Computed values

[PBEsol] MgCd2Zn2Te5 (space group R3m) (remark: without LO-TO splitting): highest zone-center phonon frequency = 273 cm-1
[PBEsol] Sn4Zn2SeTe5 (space group P3m1): density of states within about 0.4 eV of the Fermi level = 0.271 states/eV per atom
[r²SCAN] Ga2SiS (space group I-42d): lowest optical phonon at the zone centre (negative if imaginary) = 85.18 cm⁻¹, mean electronic relative permittivity = 10.21, long-wavelength refractive index (mean over directions) = 3.196
[PET-OMAD-S (machine-learned potential)] In3As2Sb (space group Cmc21): lowest optical phonon at the zone centre (negative if imaginary) = 29.12 cm⁻¹, mean lattice thermal conductivity at 300 K = 7.134 W/(m K), mean lattice thermal conductivity at 300 K with a single isotope of each element = 7.144 W/(m K)
[r²SCAN] Mn2FeSn3 (space group Cmmm) (remark: doubtful): volume = 20 Å³/atom
[MACE-MPA-0 (machine-learned potential)] Sc2MnAuC (space group P4/mmm) (remark: not the ground state): volume = 16 Å³/atom
[MS1] Sn3S2Se (space group Immm): formation energy = -0.3 eV/atom
[r²SCAN] ordered Sn0.5Ge0.25Si0.25 (space group C2), ε_[100] = +2.4%, uniaxial: lowest optical phonon at the zone centre (negative if imaginary) = 59.49 cm⁻¹